Simulation summary

At the DFT-r2SCAN level, interstitial O next to interstitial O in monoclinic ZrO2 in P21/c (charge -2) (remark: such values missed their lab check) shows an initial-state O 1s ΔBE referenced to the defect-free host (1 atom, distance to defect center 0.7 Å, algebraic minimum over 2 nonequivalent sites at that distance) of 1.09 eV, an initial-state chemical shift of the oxygen 1s binding energy, referenced to the perfect lattice, for the atom with the higher value of 2 distinct kinds lying 0.7 Å from the centre of the defect of 1.19 eV, an initial-state O 1s BE shift vs. the perfect crystal (avg. of 2 atoms, 2.3 Å from defect center) of -0.76 eV, an initial-state O 1s ΔBE referenced to the defect-free host (1 atom, distance to defect center 2.6 Å, algebraic minimum over 2 nonequivalent sites at that distance) of -0.50 eV, an initial-state chemical shift of the oxygen 1s binding energy, referenced to the perfect lattice, for the atom with the higher value of 2 distinct kinds lying 2.6 Å from the centre of the defect of -0.41 eV and an initial-state O 1s core-level binding energy shift relative to the pristine crystal for an atom 2.8 Å from the defect center of -0.56 eV.
At the DFT-r2SCAN level, the K-Ge pair (K_i–Ge_Si) in low quartz (silica) (charge +1) (remark: such values missed their lab check) shows an initial-state O 1s core-level binding energy shift relative to the pristine crystal for an atom 1.6 Å from the defect center of 1.32 eV, an initial-state O 1s core-level binding energy shift relative to the pristine crystal for an atom 1.8 Å from the defect center of 1.20 eV, an initial-state O 1s core-level binding energy shift relative to the pristine crystal for an atom 2.1 Å from the defect center of 1.16 eV, an initial-state Si 2p core-level binding energy shift relative to the pristine crystal for an atom 2.7 Å from the defect center of 1.09 eV, an initial-state O 1s core-level binding energy shift relative to the pristine crystal for an atom 3.1 Å from the defect center of 1.12 eV and an average initial-state O 1s core-level shift (CLS, binding-energy scale) from pristine bulk for 2 atoms in the shell 3.2 Å from the defect center, lower in value of the shell's 2 environments of 1.11 eV.
According to DFT-r2SCAN, a Li interstitial (Li_i) in monoclinic hafnium oxide in P2_1/c (charge +1) (remark: such values missed their lab check) has an initial-state O 1s core-level binding energy shift relative to the pristine crystal for an atom 1.8 Å from the defect center of 0.36 eV, an initial-state O 1s core-level binding energy shift relative to the pristine crystal for an atom 1.9 Å from the defect center of 0.32 eV, an initial-state O 1s ΔBE referenced to the defect-free host (1 atom, distance to defect center 2.1 Å, algebraic minimum over 2 nonequivalent sites at that distance) of 0.25 eV, an initial-state chemical shift of the oxygen 1s binding energy, referenced to the perfect lattice, for the atom with the higher value of 2 distinct kinds lying 2.1 Å from the centre of the defect of 0.32 eV, an initial-state O 1s core-level binding energy shift relative to the pristine crystal for an atom 2.2 Å from the defect center of 0.29 eV and an initial-state O 1s core-level binding energy shift relative to the pristine crystal for an atom 2.8 Å from the defect center of 0.20 eV.
At the DFT-r2SCAN level, Mg on Hf's site next to N on O's site in HfZrO4 in Pc (polar orthorhombic phase, Hf and Zr in alternate (001) planes, charge -1, on the O site with 2 Hf at 2.04 to 2.14 Å and 1 Zr at 2.17 Å) (remark: such values missed their lab check) shows an initial-state O 1s core-level binding energy shift relative to the pristine crystal for an atom 1.3 Å from the defect center of 1.11 eV, an initial-state O 1s core-level binding energy shift relative to the pristine crystal for an atom 2.2 Å from the defect center of -0.61 eV, an initial-state O 1s core-level binding energy shift relative to the pristine crystal for an atom 2.4 Å from the defect center of -0.55 eV, an initial-state O 1s core-level binding energy shift relative to the pristine crystal for an atom 2.6 Å from the defect center of -0.47 eV, an initial-state O 1s core-level binding energy shift relative to the pristine crystal for an atom 3.0 Å from the defect center of -0.52 eV and an initial-state O 1s ΔBE referenced to the defect-free host (1 atom, distance to defect center 3.1 Å, algebraic minimum over 2 nonequivalent sites at that distance) of -0.58 eV.